First-principles data

transition-state theory on optB88-vdW//r²SCAN+rVV10 run on bare W(110) slab, trichloro(cyclopentadienyl)hafnium adsorbed on a full inhibitor layer of aniline (bound by aniline → C6H6N* + ½ H2; 2.7 per nm²), less one molecule per cell,, 1.48 nm² supercell (remark: not checked against measurements; with estimated vibrations) finished: kB T² d ln k_des/dT for molecular desorption at 250 °C = 1.43 eV, log10 of the molecular desorption rate constant in s⁻¹ at 150 °C = 1.6, log10 of the molecular desorption rate constant in s⁻¹ at 250 °C = 4.9, log10 of the molecular desorption rate constant in s⁻¹ at 350 °C = 7.1
transition-state theory on optB88-vdW//r²SCAN+rVV10 run on bare Ru(10-10) slab, reaction [C6H5N]H* + Hf(NMe2)4 → [C6H5N]Hf(NMe2)3* + HNMe2 (Hf(NMe2)4 = tetrakis(dimethylamido)hafnium) at a full inhibitor layer of aniline (bound by aniline → C6H6N* + ½ H2; 3.3 per nm²), A = 0.92 nm², P = 10 Pa (remark: not checked against measurements; crowded by its periodic images; its electronic state is in doubt; r2SCAN+rVV10's magnetism here may be an artefact; with estimated vibrations) finished: log10(net TOF / s⁻¹) at 150 °C, without competing reactions = -9.4, log10(net TOF / s⁻¹) at 250 °C, without competing reactions = -8.9, log10(net TOF / s⁻¹) at 350 °C, without competing reactions = -8.5
HSE06-D3(BJ)//r²SCAN+rVV10 run on a-WO3 with 4.1 OH/nm² (W native oxide model), reaction O-[C5H13O2Si]* + HfCl4 → O-HfCl3* + [C5H13O2Si]Cl at a full inhibitor layer of trimethoxy(propyl)silane (bound by Si(nPr)(OMe)3 + H* → SiC5H13O2* + CH4O; 2.0 per nm²), less one molecule per cell,, 1.46 nm² supercell (remark: not checked against measurements; one patch of a glass that a learned potential made) finished: overall reaction energy, separated reactants to separated products = -0.05 eV
transition-state theory on rev-vdW-DF2//r²SCAN+rVV10 run on OH-terminated amorphous HfO2 (6.7 OH nm⁻²), reaction C5H10F3OSi* + H* → C5H11F3OSi at a full inhibitor layer of (dimethylamino)dimethyl(3,3,3-trifluoropropyl)silane (bound by SiMe2(C2H4CF3)(NMe2) + H* → SiC5H10F3* + C2H7N; 1.7 per nm²), 1.19 nm² supercell (remark: r2SCAN+rVV10 missed its lab check on layers' densities and losses; one patch of a glass that a learned potential made) finished: Arrhenius Ea,fwd at 250 °C = 0.61 eV, log10 of the forward rate constant in s⁻¹ at 250 °C = 6.9, Arrhenius desorption energy E_des of the gaseous product, T = 250 °C = 1.26 eV, log10 k in s⁻¹ for the product desorption step at 250 °C = 7.4
transition-state theory on optB88-vdW//r²SCAN+rVV10 run on amorphous MoO3, OH coverage 4.1 nm⁻² (native MoOx model), reaction MoCl5 → MoCl4* + Cl* at a full inhibitor layer of bis(dimethylamino)dimethylsilane (bound by SiMe2(NMe2)2 + H* → SiC4H12N* + C2H7N; 2.0 per nm²), less one molecule per cell,, A = 1.46 nm², P = 10 Pa (remark: not checked against measurements; one patch of a glass that a learned potential made; the reference layer relaxed to a lower form; the top may be a constrained point on the way into the layer; with estimated vibrations) finished: base-10 logarithm of the unimolecular rate constant from the adsorbed state in s⁻¹ at 400 °C = 6.6
optB88-vdW//r²SCAN+rVV10 run on bare Co(0001) slab, reaction Ru(chd)(CO)3 → Ru(chd)(CO)2* + CO* (Ru(chd)(CO)3 = tricarbonyl(1,3-cyclohexadiene)ruthenium), 0.84 nm² supercell (remark: not checked against measurements; a structure isn't fully relaxed) finished: annealed-surface reaction energy, separated reactants to adsorbed products = -3.10 eV
r²SCAN+rVV10 run on Si(100)-(2×1), with one H on each dimer atom, carrying the product of Si-H* + Ru(cymene)(chd) → Si-Ru(cymene)(chd·H)*, reaction Ru(cymene)(chd·H)* + H2 → Ru(chd·H)(H2)* + cymene (with further changes of bonds), 1.18 nm² cell (remark: not checked against measurements; other bonds change too; the precursor's own reaction is doubtful) finished: overall reaction energy, separated reactants to separated products = 0.11 eV
transition-state theory on rev-vdW-DF2//r²SCAN+rVV10 run on TiN (100), bare, reaction [C3H4F3S]* + MoCl5 → Cl* + [C3H4F3S]MoCl4 at a full inhibitor layer of CF3C2H4SH (bound by CF3C2H4SH → C3H4SF3* + ½ H2; 5.6 per nm²), less one molecule per cell,, A = 1.78 nm², P = 10 Pa (remark: not checked against measurements; from a constrained structure, not a true saddle; in the adsorbed product the ligand only bridges to the surface; other bonds change too; the top may be a constrained point on the way into the layer; with estimated vibrations) finished: log10 of the reverse rate constant in s⁻¹ at 400 °C = -2.2
r²SCAN+rVV10 run on amorphous Al2O3 with 7.2 OH per nm², reaction C4H11O3Si* + H2 → Si(nBu)(OH)3 + H* at a full inhibitor layer of butyltrihydroxysilane (bound by Si(nBu)(OH)3 + OH* → SiC4H11O3* + H2O; 3.6 per nm²), 1.11 nm² cell (remark: one patch of a glass that a learned potential made; the slab has a lower form) finished: length of the new H-Al bond in the product = 1.60 Å
transition-state theory on optB88-vdW//r²SCAN+rVV10 run on OH-terminated amorphous SiO2 (4.1 OH nm⁻²), reaction OH* + Si(OH)(OtBu)3 → C12H27O4Si* + H2O (Si(OH)(OtBu)3 = tris(tert-butoxy)(hydroxy)silane) at a full inhibitor layer of (dimethylamino)trimethylsilane (bound by SiMe3(NMe2) + H* → SiC3H9* + C2H7N; 2.8 per nm²), A = 1.45 nm², P = 10 Pa (remark: not checked against measurements; one patch of a glass that a learned potential made; the slab has a lower form; with estimated vibrations) finished: log10(net TOF / s⁻¹) at 150 °C, without competing reactions = -24.7, log10(net TOF / s⁻¹) at 250 °C, without competing reactions = -20.6, log10(net TOF / s⁻¹) at 350 °C, without competing reactions = -17.8
transition-state theory on optB88-vdW//r²SCAN+rVV10 run on bare TiSi2(001) in the C54 phase, reaction MoCl5 → MoCl4* + Cl* at a full inhibitor layer of ethanol (bound by EtOH → C2H5O* + H*; 5.1 per nm²), A = 1.57 nm², P = 10 Pa (remark: not checked against measurements; from a constrained structure, not a true saddle; the adsorbed precursor is ionized, so this holds only at about one per cell; the inhibitors move aside, over an unknown barrier; the product can fall back, so it assumes a further step that takes 1 s; the slab has a lower form; the top may be a constrained point on the way into the layer; with estimated vibrations) finished: log10(net TOF / s⁻¹) at 250 °C, without competing reactions = 1.0, log10(net TOF / s⁻¹) at 400 °C, without competing reactions = -2.1, log10(net TOF / s⁻¹) at 550 °C, without competing reactions = -4.1
rev-vdW-DF2//r²SCAN+rVV10 run on bare TaN(100) (cubic, distorted), reaction MoO2Cl2 → MoOCl2* + O* at a full inhibitor layer of aniline (bound by aniline → C6H6N* + ½ H2; 3.9 per nm²), 1.54 nm² supercell (remark: not checked against measurements; from a constrained structure, not a true saddle; its electronic state is in doubt; other bonds change too; the ideal slab's distortion is peculiar to this cell) finished: apparent activation energy relative to the separated reactants = -0.73 eV, TS energy on the inhibited surface relative to that on the uninhibited surface, each at its best site = 3.85 eV
transition-state theory on rev-vdW-DF2//r²SCAN+rVV10 run on (0001)-oriented β-Si3N4 surface exposing 6.0 Si-H sites/nm² and 6.0 NH sites/nm², reaction Si-H* + RuCp2 → Si-Ru(C5H5)* + CpH (RuCp2 = bis(cyclopentadienyl)ruthenium), A = 1.50 nm², P = 10 Pa (remark: this method missed its lab check on sticking probabilities; a lower path may exist) finished: Arrhenius activation energy for reaction from the adsorbed state (250 °C) = 2.43 eV, base-10 logarithm of the unimolecular rate constant from the adsorbed state in s⁻¹ at 250 °C = -10.8, log10 of the reverse rate constant in s⁻¹ at 250 °C = 8.6, log10 of the reaction probability per impingement at T = 250 °C = -23.3
rev-vdW-DF2//r²SCAN+rVV10 run on bare Cu(111) slab, reaction Hf(NMe2)4 → Hf(NMe2)3* + NMe2* (Hf(NMe2)4 = tetrakis(dimethylamido)hafnium) at a full inhibitor layer of butyltrihydroxysilane (bound by Si(nBu)(OH)3 → SiC4H11O3* + ½ H2; 5.4 per nm²), 1.48 nm² supercell (remark: not checked against measurements; a surface atom is drawn up, over an unknown barrier; from a constrained structure, not a true saddle; its electronic state is in doubt; the reference layer relaxed to a lower form) finished: apparent activation energy relative to the separated reactants = 3.19 eV, activation barrier relative to the adsorbed state = 3.65 eV
transition-state theory on r²SCAN+rVV10 run on bare Mo(110) slab, (tert-butylimido)tris(dimethylamido)tantalum adsorbed on a full inhibitor layer of aniline (bound by aniline → C6H6N* + ½ H2; 2.6 per nm²), 1.54 nm² supercell (remark: not checked against measurements; with estimated vibrations) finished: kB T² d ln k_des/dT for molecular desorption at 250 °C = 0.83 eV, log10 of the desorption prefactor of the molecularly adsorbed species in s⁻¹ at 250 °C = 19.8, log10 of the molecular desorption rate constant in s⁻¹ at 150 °C = 9.8, log10 of the molecular desorption rate constant in s⁻¹ at 250 °C = 11.7, log10 of the molecular desorption rate constant in s⁻¹ at 350 °C = 13.0
transition-state theory on r²SCAN+rVV10 run on Cu2O(100) model of the Cu native oxide, with 5.6 bridging OH sites per nm², reaction O-H* + HfCl4 → O-HfCl3* + HCl at a full inhibitor layer of acetylacetone (enol) (bound by Hacac + OH* → C5H7O2* + H2O; 2.8 per nm²), less one molecule per cell,, A = 1.43 nm², P = 10 Pa (remark: not checked against measurements; the inhibitors move aside, over an unknown barrier; with estimated vibrations) finished: log10(net TOF / s⁻¹) at 150 °C, without competing reactions = -0.1, log10(net TOF / s⁻¹) at 250 °C, without competing reactions = 2.4, log10(net TOF / s⁻¹) at 350 °C, without competing reactions = 3.8